{"compound": "BiO2(001) [C2/c] covered by NbB(010) [Cmcm]", "method": "r2SCAN+rVV10", "remark": "this method failed a lab check: work of separation", "work of separation [J/m²]": 4.97}
{"compound": "LuTaO4(010) [P2/c] covered by Ni3Sn4(20-1) [C2/m]", "method": "r2SCAN+rVV10", "remark": "this method failed a lab check: work of separation", "work of separation [J/m²]": 0.41}
{"compound": "PbS(100) [Fm-3m] covered by Cu2CdSiTe4(001) [I-42m]", "method": "r2SCAN+rVV10", "work of separation [J/m²]": 0.59, "shortest nearest-neighbor distance across the interface [Å]": 2.26, "interfacial dipole energy [eV]": 0.69}
{"compound": "CdSnAs2(100) [I-42d] covered by CdSnP2(100) [I-42d], lattice match 2", "method": "r2SCAN+rVV10", "work of separation [J/m²]": 1.61, "distance between the closest film and substrate atoms [Å]": 2.54, "dipole at the interface [eV]": 0.08}
{"compound": "Si-terminated X1 oxyorthosilicate-structured La2SiO5(010)/Pb(111) interface", "method": "r2SCAN+rVV10", "remark": "this method failed a lab check: a work of adhesion's change between two substrates", "work of separation [J/m²]": 0.44, "work of adhesion W_ad (at most 2γ_metal) [J/m²]": 0.44, "θ_c [°]": 93}
{"compound": "Fm-3m RbCl(100) on Fm-3m HfO2(110)", "method": "r2SCAN+rVV10", "work of separation [J/m²]": 0.52, "shortest nearest-neighbor distance across the interface [Å]": 2.66, "interfacial dipole energy [eV]": -1.06}
{"compound": "KZnF3(110) [Pm-3m] covered by CaAg(001) [Cmcm]", "method": "r2SCAN+rVV10", "remark": "this method failed a lab check: work of separation", "work of separation [J/m²]": 1.23}
{"compound": "Mg2NF(001) [I41/amd] covered by PaIr3(100) [Pm-3m]", "method": "r2SCAN+rVV10", "remark": "this method failed a lab check: work of separation", "work of separation [J/m²]": 2.44}